DFT results

PBEsol run on orthorhombic MgAu2P (#62), in the MgNi2P lattice finished: density of states N(E) averaged over approximately EF ± 0.4 eV = 0.280 states/eV per atom
LDA run on hexagonal Sc3In2Ga3 (#187), uniaxial strain ε = -1% along [0001] finished: density of states N(E) averaged over approximately EF ± 0.2 eV = 0.843 states/eV per atom, strain energy per atom = 0.649 meV per atom, applied uniaxial stress (σ > 0 for tension) = -1.211 GPa